PET-OMat-S (machine-learned potential) predicts that tantalum at the titanium position (Ta_Ti) (site 5 of 5) in VTi₇Si₈ in Pmmm (1 of 14 replaced) has a substitutional energy of 0.72 eV.